DFT results

Crystal	Symmetry	Case	Functional	Remark	Result
bare Mo(110)	-	C atom (in CH3; bonded to 3 H, and to 3 Mo of the surface) of the adsorbed product of the step Pt(MeCp)Me3 → Pt(MeCp)Me2* + Me*, coverage 0.89 per nm²	RPBE ΔSCF on r²SCAN+rVV10 geometries	its lab check passed, but had no case like this; the product may have lower forms	core-level C 1s binding energy (from the Fermi level, calibrated to one measured line) 284.16 eV
α-quartz SiO2	P3221	C on O's site next to S on O's site, charge 0, atom: C with 1 S at 1.78 Å and 2 Si at 1.79 Å, part of the defect	PBEsol ΔSCF on r²SCAN geometries	such values missed their lab check; less sure, as charge may have moved towards the hole	core-level C 1s binding-energy shift (relative to C on Si's site at charge 0) -8.78 eV
V_O in a-In2O3	-	sample #3, 180 atoms	HSE06 + transition-state theory with r²SCAN prefactors	a learned potential made the glass; not checked against measurements	activation energy of the defect's diffusivity (charge +2, 100 to 400 °C) 1.12 eV; log10 of the diffusivity's Arrhenius prefactor in cm²/s (charge +2, 100 to 400 °C) -2.1
β-Si3N4	-	platinum-on-silicon substitution, charge -3, spin 1/2, about C1 symmetry, nucleus: Pt with 4 N at 2.00 to 2.28 Å and 1 Si at 2.30 Å, part of the defect and with the most spin	DD-PBE0 on HSE06 geometries	transition-metal guests' couplings missed their lab check; much of the isotropic part may be the PAW potential's error; the orbital term is left out, and may be large	isotropic ¹⁹⁵Pt hyperfine coupling a 2108 MHz
orthorhombic HfO2	No. 29	cobalt in an interstitial position	r²SCAN with HSE06 band edges	a lower state may be missing; less sure for a partly filled d or f shell; the host's gap may be too narrow	transition level above valence band (+3/+2) 1.96 eV; transition level below conduction band (+3/+2) 4.12 eV; transition level above valence band (+2/+1) 2.59 eV; transition level below conduction band (+2/+1) 3.49 eV; transition level above valence band (+1/0) 4.00 eV; transition level below conduction band (+1/0) 2.09 eV
Ir(CH2CHCHCH2)* → Ir(CH2CHCCH2)* + H* on Ir(111)	-	-	rev-vdW-DF2	this method puts whole depositions too far uphill	reaction energy (each species adsorbed separately) 0.17 eV
chlorine-terminated Si(001)-2×1 surface	-	reaction SiCl2(g) + Cl* → SiCl3* (insertion in a surface bond) at a surface Ge atom next to Ge, in-plane supercell area 2.36 nm²	rev-vdW-DF2//r²SCAN+rVV10	not checked against measurements	adsorption energy before reaction (negative if bound) -0.29 eV; reaction energy (from the separated reactants to the product) -1.66 eV
bare Cu(111)	-	RuO4 adsorbed, 0.88 nm² cell	transition-state theory on rev-vdW-DF2//r²SCAN+rVV10	this method missed its lab check on desorption	Arrhenius activation energy of molecular desorption (250 °C) 2.51 eV; log10 of the rate constant of molecular desorption in s⁻¹ (150 °C) -13.1; log10 of the rate constant of molecular desorption in s⁻¹ (250 °C) -7.3; log10 of the rate constant of molecular desorption in s⁻¹ (350 °C) -3.5; log10 of the rate constant of molecular desorption in s⁻¹ (450 °C) -0.7
InGaZnO4 with an amorphous structure	-	Zn atom (neighbours O at 1.90, 2.02, 2.03, 2.15 and 2.35 Å; nearest metal Zn at 2.72 Å; 3.85 Å from the defect) at interstitial H (charge 0; as H on metal; nearest metals Zn at 1.7 Å, Ga at 2.2 Å, Zn at 2.8 Å, Ga at 2.8 Å and Ga at 3.0 Å)	LAK on r²SCAN geometries	a learned potential made the glass; this form is never the stable one in HSE06	net s spin on the atom (in its PAW sphere) -0.002 electrons; net p spin on the atom (in its PAW sphere) -0.001 electrons; net d spin on the atom (in its PAW sphere) 0.005 electrons
C14 ScRu2	-	orientation-averaged, single crystal, diffuse surface scattering (p = 0)	PBEsol + a Boltzmann size-effect model	not checked against measurements; its bulk resistivity comes from a calculation that missed its lab check	square-wire resistivity at 295 K (5 nm wide) 81.3 μΩ cm; square-wire resistivity at 295 K (10 nm wide) 69.6 μΩ cm; square-wire resistivity at 295 K (20 nm wide) 64.0 μΩ cm; square-wire resistivity at 295 K (50 nm wide) 60.8 μΩ cm
gas-phase silylation Ni(CH2CHCH2)Cp + SiH2Cl2 → Ni(SiHCl2)Cp + CH3CHCH2	-	-	PW6B95-D3(BJ)//ωB97X-D3(BJ)	not checked against measurements; part of the path wasn't followed, so the barrier may be higher	activation enthalpy at 298 K (from separated reactants, singlet path) 59.0 kJ/mol
a-Al2O3 with an OH site density of 7.2 sites/nm²	-	MoCl5 adsorbed on a full inhibitor layer of phenol (bound by phenol + OH* → C6H5O* + H2O; 3.6 per nm²), in-plane cell area 1.11 nm²	HSE06-D3(BJ)//r²SCAN+rVV10	not checked against measurements; one patch of a glass that a learned potential made; the slab has a lower form	molecular adsorption energy (negative if bound) -0.77 eV